Simulation summary

PBE0-D3(BJ)//ωB97X-D3(BJ) gives MoFCl4 → MoCl4 + F (gas phase) (remark: not checked against measurements) a bond dissociation energy D_0 of 3.23 eV. r2SCAN-D4//ωB97X-D3(BJ) predicts that the gas-phase dissociation Mo(SiH3)F5 → MoF5 + SiH3 (remark: not checked against measurements) has a bond dissociation energy D_0 of 1.04 eV. CCSD(T)//ωB97X-D3(BJ) predicts that loss of the allyl radical from gaseous Ca(C3H5) (remark: not checked against measurements) has a bond dissociation energy D_0 of 1.53 eV. ωB97M-V//ωB97X-D3(BJ) predicts that the gas-phase dissociation InMe2(GeH3) → InMe(GeH3) + CH3 (remark: not checked against measurements) has a bond dissociation energy D_0 of 2.69 eV. PBE0-D3(BJ)//ωB97X-D3(BJ) predicts that the gas-phase dissociation GeCl4(NH3) → GeCl4 + NH3 (remark: not checked against measurements) has a bond dissociation energy D_0 of 0.16 eV. CCSD(T)//ωB97X-D3(BJ) predicts that the gas-phase dissociation SnH2Et → SnH2 + C2H5 (remark: not checked against measurements) has a bond dissociation energy D_0 of 1.55 eV. B2GP-PLYP-D3(BJ)//ωB97X-D3(BJ) gives the gas-phase dissociation Rh(EtCp)(C2H4) → Rh(C2H4) + EtCp (remark: not checked against measurements) a bond dissociation energy D_0 of 3.58 eV. ωB97M-V//ωB97X-D3(BJ) predicts that the reaction AsCl(g) → As(g) + Cl(g) (remark: not checked against measurements) has a bond dissociation energy D_0 of 3.17 eV. r2SCAN-D4//ωB97X-D3(BJ) predicts that the gas-phase dissociation NbFCl4 → NbCl4 + F (remark: not checked against measurements) has a bond dissociation energy D_0 of 4.76 eV. ωB97M-V//ωB97X-D3(BJ) gives the gas-phase dissociation GeMe3(NHtBu) → GeMe2(NHtBu) + CH3 (remark: not checked against measurements) a bond dissociation energy D_0 of 3.31 eV. r2SCAN-D4//ωB97X-D3(BJ) gives the gas-phase dissociation AlCl3 → AlCl2 + Cl (remark: not checked against measurements) a bond dissociation energy D_0 of 4.86 eV. ωB97M-V//ωB97X-D3(BJ) gives the gas-phase dissociation GaCl(OiPr) → Ga(OiPr) + Cl (remark: not checked against measurements) a bond dissociation energy D_0 of 2.10 eV.